First-principles data

Calculations on IrIn₂BiO₈ (Cmmm, orthorhombic) with mBEEF (remark: not the ground state) yield a largest local magnetic moment (spin contribution) of 1.099 μB.

With r2SCAN meta-GGA, we obtain for a neutral Mo vacancy in VNbMo₂O₁₀ (P4mm, tetragonal) (28 atoms per supercell) a largest local magnetic moment (spin contribution) of 0.316 μB.

With HISS, we obtain for the BaFeTeO₆(112̄0) surface (P312, trigonal) (7.6 Å slab) a largest local magnetic moment (spin contribution) of 4.175 μB.

Calculations on a two-dimensional crystal of CrGe₂F₆ (P1̄, triclinic) (1-layer slab) with rVV10 yield a largest local magnetic moment (spin contribution) of 3.264 μB.

With HSE12s, we obtain for CuMn₂Se₄ (I4₁/amd, tetragonal) a largest local magnetic moment (spin contribution) of 4.292 μB.

Calculations on BaVF₆ (R3̄, rhombohedral) with TASK yield a largest local magnetic moment (spin contribution) of 1.039 μB.

Measurements on MnNi3 (Pm-3m) find an ordered moment of 3.18 μB (for Mn, ordered alloy, average Mn moment). Calculations on L12 MnNi₃ with vdW-DF-cx yield a largest local magnetic moment (spin contribution) of 3.143 μB.

Calculations on Ba₄IrO₆ (R3̄c, rhombohedral) with SOGGA11 yield a largest local magnetic moment (spin contribution) of 0.545 μB.

With HSE06 hybrid DFT, we obtain for the Rb₂RuI₆(111) surface (Fm3̄m, cubic) (6.4 Å slab) a largest local magnetic moment (spin contribution) of 1.753 μB.

Calculations on Ba₃NiO₄ (R3̄c, rhombohedral) with r2SCAN+rVV10 yield a largest local magnetic moment (spin contribution) of 1.377 μB.

Calculations on the SrFeO₆I(112̄0) surface (P312, trigonal) (5.2 Å slab) with r2SCAN+rVV10 (remark: not the ground state) yield a largest local magnetic moment (spin contribution) of 2.088 μB.

Calculations on the MnBiO₄(110) surface (I4₁/amd, tetragonal) (10.2 Å slab) with HSE06 hybrid DFT yield a largest local magnetic moment (spin contribution) of 2.167 μB.

Calculations on a substitutional Ge impurity at the O site (2-fold site) in ZnMoO₄ (P2/c, monoclinic) (dopant: Ge, 12.5%) with r2SCAN+D3(BJ) (remark: doubtful: differences from other cells or methods may come from unequal k-meshes, smearings or other settings) yield a largest local magnetic moment (spin contribution) of 1.024 μB.

With r2SCAN+rVV10, we obtain for the Na₂Li₂IrO₄(001) surface (C2/m, monoclinic) (12.0 Å slab) a largest local magnetic moment (spin contribution) of 0.536 μB.

Calculations on NaNiAsO₄ (P1̄, triclinic) with r2SCAN+rVV10 yield a largest local magnetic moment (spin contribution) of 1.686 μB.

Calculations on NiSiO₃ (C2/c, monoclinic) with GGA-PBEsol yield a largest local magnetic moment (spin contribution) of 1.625 μB.

With HSE06 hybrid DFT, we obtain for the Cu₂FeAlO₄(112̄0) surface (P3̄m1, trigonal) (4.2 Å slab) a largest local magnetic moment (spin contribution) of 4.111 μB.

With N12, we obtain for Ca2CrTaO6 (C2/m) (remark: not the ground state) a largest local magnetic moment (spin contribution) of 2.663 μB.

With r2SCAN meta-GGA, we obtain for Mg₂ZnCoF₈ (P1̄, triclinic) a largest local magnetic moment (spin contribution) of 2.767 μB and an enthalpy of mixing ΔH_mix from the C2/m end members Mg₃CoF₈ and Zn₃CoF₈ of 0.339 meV/atom.

With MS2, we obtain for TiMn2O6 (P-31m) (remark: not the ground state) a largest local magnetic moment (spin contribution) of 2.634 μB.

With HSE06 hybrid DFT, we obtain for the CsYMnBr₆(112̄0) surface (P312, trigonal) (14.0 Å slab) a largest local magnetic moment (spin contribution) of 4.671 μB.

With GGA-PBEsol, we obtain for the LaCoPO(100) surface (P4/nmm, tetragonal) (3.9 Å slab) a largest local magnetic moment (spin contribution) of 0.000 μB.

With BEEF-vdW, we obtain for Cd₈AlZn₁₅S₂₄ (P3m1, trigonal) (remark: doubtful: the moment doesn't fit the electron count, so bands are partly filled on this k-mesh) a largest local magnetic moment (spin contribution) of 0.015 μB.

Calculations on the PuOCl(100) surface (P4/nmm, tetragonal) (5.9 Å slab) with HISS yield a largest local magnetic moment (spin contribution) of 4.394 μB.